Calculated properties

formula	symmetry	case	method	remark	result
MgO	Fm-3m	in tension along [100], other stresses relaxed	r2SCAN	past the first instability in r2SCAN	volume change at 10% tensile strain 5.9 %
NiSi	Pnma	MnP-type, b < a < c, uniaxial strain perpendicular to (010), transverse lattice vectors fixed	r2SCAN	past the first instability in r2SCAN	volume change at 37.5% tensile strain 37.5 %
CoAl	Pm-3m	under a constant hydrostatic pressure of 4 GPa, in shear on (110) along [001], other stresses relaxed, stress and strain counted from the hydrostatic state	r2SCAN	run without spin, though a magnetic state lies lower at the highest stress	shear-induced dilatation at 21% shear strain 3.0 %; shear-induced dilatation at 24.5% shear strain 3.9 %; shear-induced dilatation at 28% shear strain 4.8 %; shear-induced dilatation at 31.5% shear strain 5.9 %; shear-induced dilatation at 35% shear strain 6.8 %
PtAl2	Fm-3m	fluorite structure, (111)[1-10] shear, other stress components relaxed	r2SCAN	-	shear-induced dilatation at 1.4% shear strain 0.0 %; shear-induced dilatation at 3.5% shear strain 0.0 %; shear-induced dilatation at 7% shear strain 0.0 %; shear-induced dilatation at 8.8% shear strain -0.1 %
HfC	Fm-3m	under (001)[110] shear, all other stress components relaxed	r2SCAN	-	shear-induced dilatation at 1.4% shear strain 0.0 %; shear-induced dilatation at 3.5% shear strain 0.0 %; shear-induced dilatation at 7% shear strain 0.0 %; shear-induced dilatation at 10.5% shear strain 0.0 %; shear-induced dilatation at 14% shear strain -0.1 %; shear-induced dilatation at 17.5% shear strain 0.0 %
InN	P63mc	wurtzite-type, sheared along [1-100] on (0001) with the remaining stresses relaxed to zero	r2SCAN	-	shear-induced dilatation at 36.8% shear strain -5.6 %; shear-induced dilatation at 38.5% shear strain -6.2 %
HfS2	P-3m1	1T phase, [10-10] uniaxial tensile loading, remaining stresses relaxed to zero	r2SCAN+rVV10	past the first instability in r2SCAN+rVV10	volume change at 15% tensile strain 8.4 %; volume change at 17.5% tensile strain 9.5 %; volume change at 20% tensile strain 10.6 %; volume change at 22.5% tensile strain 11.8 %; volume change at 25% tensile strain 12.8 %; volume change at 27.5% tensile strain 13.8 %
Pt2Si	I4/mmm	under (011)[11-1] shear, all other stress components relaxed	r2SCAN	-	shear-induced dilatation at 1.4% shear strain -0.1 %; shear-induced dilatation at 2.4% shear strain -0.1 %; shear-induced dilatation at 3% shear strain -0.1 %; shear-induced dilatation at 3.5% shear strain -0.2 %; shear-induced dilatation at 4.4% shear strain -0.2 %; shear-induced dilatation at 5.2% shear strain -0.2 %
CdS	F-43m	under (111)[1-10] shear, all other stress components relaxed	r2SCAN	-	shear-induced dilatation at 21% shear strain -2.3 %; shear-induced dilatation at 24.5% shear strain -3.2 %; shear-induced dilatation at 28% shear strain -4.3 %; shear-induced dilatation at 31.5% shear strain -5.5 %; shear-induced dilatation at 35% shear strain -6.7 %; shear-induced dilatation at 36.8% shear strain -7.3 %
SiC	F-43m	uniaxial strain ε_zz, z ⊥ (100), ε_xx = ε_yy = ε_xy = 0	r2SCAN	past the first instability in r2SCAN	volume change at 33% tensile strain 33.0 %; volume change at 36% tensile strain 36.0 %; volume change at 39% tensile strain 39.0 %; volume change at 42% tensile strain 42.0 %
RuSi	Pm-3m	stretched equally in all directions within (111), thickness unconstrained	r2SCAN	past the first instability in r2SCAN	ΔV/V_0 at 18% biaxial strain 28.5 %; ΔV/V_0 at 20% biaxial strain 32.4 %; ΔV/V_0 at 22% biaxial strain 36.5 %; ΔV/V_0 at 24% biaxial strain 40.7 %; ΔV/V_0 at 26% biaxial strain 45.0 %
Ge3N4	P63/m	β-Si3N4 prototype, stretched along [10-10] with all other strains free to relax	r2SCAN	past the peak, where the crystal may have given way	volume change at 23.1% tensile strain 8.7 %
BAs	F-43m	under a constant hydrostatic tension of 2 GPa, in shear on (111) along [11-2], other stresses relaxed, stress and strain counted from the hydrostatic state	r2SCAN	-	shear-induced dilatation at 21% shear strain -0.1 %; shear-induced dilatation at 24.5% shear strain -0.2 %; shear-induced dilatation at 28% shear strain -0.6 %; shear-induced dilatation at 31.5% shear strain -0.8 %; shear-induced dilatation at 35% shear strain -1.2 %; shear-induced dilatation at 38.5% shear strain -1.3 %
Co	Fm-3m	under (111)[-1-12] shear, all other stress components relaxed	PBEsol	-	shear-induced dilatation at 1.4% shear strain 0.0 %; shear-induced dilatation at 3.5% shear strain 0.0 %; shear-induced dilatation at 7% shear strain 0.2 %; shear-induced dilatation at 10.5% shear strain 0.5 %; shear-induced dilatation at 14% shear strain 0.8 %
MgF2	P42/mnm	rutile-type, (010)[001] shear, all other stress components relaxed	r2SCAN	-	shear-induced dilatation at 1.4% shear strain 0.0 %; shear-induced dilatation at 3.5% shear strain 0.0 %; shear-induced dilatation at 7% shear strain 0.1 %; shear-induced dilatation at 10.5% shear strain 0.2 %; shear-induced dilatation at 14% shear strain 0.3 %; shear-induced dilatation at 17.5% shear strain 0.4 %